{"formula": "amorphous InGaZnO4 of low density (5.24 g/cm³)", "case": "Ga atom (bonded to 4 O; 1.99 Å from the defect) at an O vacancy (charge +2; the missing O was bonded to 1 In and 2 Ga; nearest metals Ga at 1.9 Å, Ga at 2.0 Å, In at 2.6 Å, In at 3.0 Å and Zn at 3.5 Å)", "xc": "r²SCAN", "remark": "not checked against measurements; a learned potential made the glass; without the cell's charged background, about 0.2 eV higher per unit of positive charge; with the core hole its sign may differ", "Ga 1s binding energy shift in the initial-state approximation, relative to the Ga mean in the pristine film [eV]": 0.77, "change in the atom's initial-state Ga 1s binding energy on introducing the defect [eV]": 0.76}